Crystal & Case & Theory & Remark & Result \\
\hline
bare Al(111) & band of the antisymmetric C-H stretch of CH3 bonded to Si (the higher in wavenumber of 2 such; 2 modes per cell) at the reacting site after the step SiMe3(NMe2) → SiMe3* + NMe2*, 1.1 nm² cell & rev-vdW-DF2 & the product may have lower forms & mean length of the stretching bonds 1.101 Å \\
α-cristobalite SiO$_2$(101) surface with 4.9 single silanol groups per nm² & band of the symmetric Si-C stretch of CH3 bonded to Si (mixed with the symmetric Si-O stretch of O bonded to two Si; one mode per cell) at the reacting site before the step O-SiMe3* + SiCl4 → O-SiCl3* + SiMe3Cl (earlier: SiMe3(NMe2) binds at O-H and loses NMe2 as HNMe2), 1.6 nm² cell & HSE06-D3(BJ) & - & mean length of the stretching bonds 1.861 Å \\
OH-terminated α-Al$_2$O$_3$(0001) with 15.3 bridging OH nm⁻² & band of the Al-O stretch of OH bonded to two Al and Hf (mixed with the C-C stretch of CH3 bonded to C; one mode per cell) at the reacting site after the step O-H* + Hf(MeCp)2Me(OMe) → O-Hf(MeCp)2(OMe)* + CH4, 1.4 nm² cell & r2SCAN+rVV10 & the product may have lower forms & mean length of the stretching bonds 1.853 Å; Cartesian force constant between the bond's two atoms (along the bond) 7.6 eV/Å²; share of the named motion in the band 33 % \\
clean (110) surface of molybdenum & band of the symmetric Mo-C stretch of CH bonded to two C and Mo (mixed with the symmetric Mo-C stretch of CH bonded to two C and two Mo; one mode per cell) at the reacting site after the step C5H5* → C5H4* + H* (earlier: Cp is adsorbed alone), 1.1 nm² cell & r2SCAN+rVV10 & the product may have lower forms & mean length of the stretching bonds 2.323 Å; Cartesian force constant between the bond's two atoms (along the bond) 4.7 eV/Å²; share of the named motion in the band 52 % \\
amorphous InGaZnO$_4$ with a surface OH density of 6.9 nm⁻² & band of the Ga-O stretch of OH bonded to Ga and In (one mode per cell) at the reacting site after the step O-MoO2Cl* + H2O → O-MoO2(OH)* + HCl (earlier: MoO2Cl2 binds at O-H and loses Cl as HCl), 1.2 nm² cell & DFT (PBEsol) & one small patch, and a learned potential made the glass; the product may have lower forms & mean length of the stretching bonds 1.899 Å \\
Si(111) with each topmost Si atom capped by a single OH group & band of the O-H stretch of weakly hydrogen-bonded OH bonded to Si (mixed with the O-H stretch of OH bonded to Si; one mode per cell) at the reacting site after the step O-H* + SiMe3(NMe2) → O-SiMe3* + HNMe2, 1.2 nm² cell & rev-vdW-DF2 & an idealized termination; the product may have lower forms & mean length of the stretching bonds 0.975 Å \\
β-Si3N4(10-10) with 4.5 NH2 and 4.5 NH per nm² & band of the N-H stretch of hydrogen-bonded NH2 bonded to Hf and Si (one mode per cell) at the reacting site after the step N-H* + Hf(NMe2)4 → N-Hf(NMe2)3* + HNMe2, 1.3 nm² cell & r2SCAN+rVV10 & the product may have lower forms & mean length of the stretching bonds 1.034 Å; Cartesian force constant between the bond's two atoms (along the bond) 32.8 eV/Å²; hydrogen-bond length from H to N 1.89 Å \\
clean (111) surface of iridium & band of the Ir-Si stretch of Si bonded to three C and Ir (mixed with the skeletal bend at Si bonded to three C and Ir; one mode per cell) at the reacting site after the step SiHMe3 → SiMe3* + H*, 1.0 nm² cell & DFT (PBEsol) & the product may have lower forms & mean length of the stretching bonds 2.429 Å \\
clean (0001) surface of ruthenium & band of the symmetric N-C stretch of CH3 bonded to N (one mode per cell) at the reacting site before the step SiMe3* → SiMe2* + Me* (earlier: SiMe3(NMe2) dissociates at its bond to NMe2), 1.0 nm² cell & rev-vdW-DF2 & - & mean length of the stretching bonds 1.467 Å \\
clean (100) surface of copper & band of the symmetric C-H stretch of CH3 bonded to N (2 modes per cell) at the reacting site after the step SiMe3(NMe2) → SiMe3* + NMe2*, 1.0 nm² cell & DFT (PBEsol) & the product may have lower forms & mean length of the stretching bonds 1.115 Å \\
hydroxylated monoclinic ZrO$_2$($\bar{1}$11) (bridging OH density 4.5 nm⁻²) & band of the O-H stretch of hydrogen-bonded OH bonded to two Zr (one mode per cell) at the reacting site after the step O-H* + HfCl4 → O-HfCl3* + HCl, 1.3 nm² cell & r2SCAN+rVV10 & the product may have lower forms & mean length of the stretching bonds 0.967 Å; Cartesian force constant between the bond's two atoms (along the bond) 45.8 eV/Å²; hydrogen-bond length from H to Cl 2.23 Å \\
SH/H-terminated Ge(100)-(2×1) (one of each per dimer, all SH on the same side of the dimer row) & band of the Ge-S stretch of S bonded to Ge and Hf (mixed with the Hf-S stretch of S bonded to Ge and Hf; one mode per cell) at the reacting site after the step S-H* + Hf(NMe2)4 → S-Hf(NMe2)3* + HNMe2, 1.3 nm² cell & rev-vdW-DF2 & the product may have lower forms & mean length of the stretching bonds 2.239 Å \\